First-principles data

An O atom (neighbours Zn at 1.93 Å (which has 4 O), Zn at 1.97 Å (4 O), Zn at 1.97 Å (4 O), In at 2.20 Å (5 O); 2.74 Å from the defect) at an O vacancy (charge 0; the missing O was bonded to 2 In and 2 Zn; nearest metals Zn at 1.7 Å, In at 2.1 Å, In at 2.1 Å, Zn at 2.7 Å and Zn at 3.3 Å) in amorphous In-Zn-O with In:Zn = 1:2 (smeared by 1 eV, energy axis anchored to the peak position measured for ZnO) was studied in r²SCAN with a full core hole (remark: such values missed their lab check; a learned potential made the glass; it may ionize in a larger cell), where its O K-edge absorption onset at a cross section of 0.25 Mb equals 531.64 eV, its center of gravity of the O K-edge absorption from 528 to 548 eV equals 538.68 eV, its 1st peak energy in O K-XANES (of 4 peaks) equals 536.0 eV, its O K-edge XAS peak position (peak 2 of 4) equals 537.4 eV, its O K-edge absorption peak energy (3rd of 4 peaks) equals 544.2 eV and its O K-edge XANES peak energy (peak 4 of 4) equals 546.8 eV.
Al on La's site next to Y on La's site in hexagonal La2O3 (space group P-3m1) (charge -1, spin 1/2, about Cs symmetry, nucleus: La with 7 O at 2.34 to 2.74 Å, 3.98 Å from the atom with the most spin, mean of 2 alike) was studied in r²SCAN on HSE06 geometries, where its spin density integrated over the atom's Voronoi cell equals 0.007 electrons.
A surface Ga atom (bonded to 3 As, and to O of the adsorbate; 0.3 Å below the adsorbate-free surface's top heavy atom) beside intact adsorbed AlMe2(OiPr) on bare GaAs(110) (coverage 0.74 per nm²) was studied in PBEsol ΔSCF on r²SCAN+rVV10 geometries (remark: its lab check passed, but had no case like this), where its Ga 2p3/2 BE shift from the substrate signal equals 0.02 eV.
Within rev-vdW-DF2, a parallel bilayer of Bi2Te3 in AbCaB CaBcA stacking (sites lettered from the bottom, anions in capitals) (remark: not checked against measurements) is found to have an interlayer shear mode frequency in the rigid-layer approximation of 14.9 cm⁻¹ and an out-of-plane rigid-layer mode frequency of 18.4 cm⁻¹.